1. TiN(111)/orthorhombic Hf₀.₅Zr₀.₅O₂/TiN(111) stack with 5.6 additional O atoms per nm², N on O's site (1.3 Å outside the electrode's outer plane that the polarization points away from; nearest its centre are N at 0.0 Å, Ti at 2.1 Å and Ti at 2.1 Å) in a stack: PBEsol on r2SCAN geometries (remark: atoms' shifts narrowly missed their lab check; one small model of the interface; the oxide has a head-to-head domain wall) defect-induced initial-state Ti 2p binding-energy shift averaged over 3 atoms 2.1 Å from the defect center -0.05 eV, initial-state Zr 3d binding energy shift due to the defect, for a single atom 2.1 Å from the defect centre -0.44 eV, defect-induced initial-state O 1s binding-energy shift averaged over 2 atoms 2.9 Å from the defect center -0.08 eV, defect-induced initial-state N 1s binding-energy shift averaged over 2 atoms 3.0 Å from the defect center (lower-valued of 2 site types at that distance) -0.02 eV, initial-state N 1s core-level shift (CLS) in binding energy due to the defect for a single atom at 3.0 Å from its centre (higher in value of 2 inequivalent sites there) 0.02 eV, defect-induced initial-state O 1s binding-energy shift averaged over 5 atoms 3.0 Å from the defect center -0.05 eV
2. amorphous SiO2 between TiN(001) electrodes with 1.7 more O per nm², interstitial O (1.8 Å into the amorphous SiO2 from the electrode's outer plane; nearest its centre are O at 0.0 Å, Si at 1.6 Å and Ti at 1.8 Å) in a stack: PBEsol on r2SCAN geometries (remark: atoms' shifts narrowly missed their lab check; one small model of the interface) initial-state Ti 2p binding energy shift due to the defect, for a single atom 3.8 Å from the defect centre 0.03 eV, initial-state Si 2p binding energy shift due to the defect, for a single atom 3.8 Å from the defect centre -0.51 eV
3. Ti₃AlC(001)/a-HfO₂/Ti₃AlC(001) MIM structure, interstitial H (0.9 Å outside the electrode's outer plane; nearest its centre are H at 0.0 Å, Al at 1.8 Å and Ti at 2.0 Å) in a stack: PBEsol on r2SCAN geometries (remark: atoms' shifts narrowly missed their lab check; one small model of the interface; the stack's own moments are left out) defect-induced initial-state Ti 2p binding-energy shift averaged over 2 atoms 3.7 Å from the defect center -0.01 eV, initial-state Hf 4f binding energy shift due to the defect, for a single atom 4.0 Å from the defect centre -0.02 eV